Relaxed structures from a DFT study of the gas-phase protolysis SiH(N(CH3)2)3 + HCl → SiHCl(N(CH3)2)2 + HN(CH3)2

They can include metastable forms and fragments. Learned potentials proposed many of the starting structures.

The reactants' complex (6 C, 1 Cl, 20 H, 3 N and 1 Si atoms, singlet), relaxed in ωB97X-D3(BJ):
31
pbc="F F F"
C 1.107 0.516 2.058
H 0.54 1.225 2.692
H 1.549 1.08 1.224
H 1.935 0.112 2.669
N 0.259 -0.55 1.557
C -0.34 -1.367 2.597
H -0.989 -0.769 3.263
H -0.953 -2.165 2.153
H 0.436 -1.843 3.223
Si -0.135 -0.714 -0.089
H -0.936 -1.951 -0.226
N 1.233 -0.498 -1.065
C 1.155 -0.227 -2.498
H 0.128 0.006 -2.817
H 1.485 -1.105 -3.081
H 1.809 0.623 -2.766
C 2.551 -0.937 -0.637
H 2.549 -1.196 0.431
H 3.301 -0.141 -0.799
H 2.88 -1.827 -1.203
N -1.331 0.562 -0.598
C -2.573 0.468 0.199
H -2.941 -0.567 0.173
H -2.384 0.769 1.24
H -3.337 1.114 -0.255
C -0.816 1.946 -0.632
H -1.555 2.585 -1.136
H 0.122 1.975 -1.2
H -0.638 2.314 0.389
Cl -2.419 0.209 -3.206
H -1.694 0.352 -1.66
